Formula  Case  Theory  Remark  0 K bond dissociation energy [eV]
the gas-phase dissociation MeNHNH2 → NH2NHCH2 + H  parent molecule: methylhydrazine  PBE0-D3(BJ)//ωB97X-D3(BJ)  not checked against measurements  3.75
gas-phase dissociation ZnMe(NCO) → ZnMe + NCO  -  ωB97M-V//ωB97X-D3(BJ)  not checked against measurements  4.60
gas-phase dissociation InMe → In + CH3  -  ωB97M-V//ωB97X-D3(BJ)  not checked against measurements  2.22
the gas-phase dissociation RhCl(CO) → Rh(CO) + Cl  -  ωB97M-V//ωB97X-D3(BJ)  not checked against measurements; a ground state's spin is unsure  3.28
the gas-phase dissociation IrCp(CO) → IrCp + CO  -  B2GP-PLYP-D3(BJ)//ωB97X-D3(BJ)  not checked against measurements; a ground state's spin is unsure  3.09
the gas-phase dissociation Si(NMe2)(OH) → Si(OH) + NMe2  -  ωB97M-V//ωB97X-D3(BJ)  not checked against measurements  4.04
SeO2(OH) → SeO(OH) + O (gas phase)  -  r2SCAN-D4//ωB97X-D3(BJ)  not checked against measurements  2.78
gas-phase dissociation Hacac → CH3CCHC(O)CH3 + OH  parent molecule: acetylacetone (enol)  r2SCAN-D4//ωB97X-D3(BJ)  not checked against measurements  5.02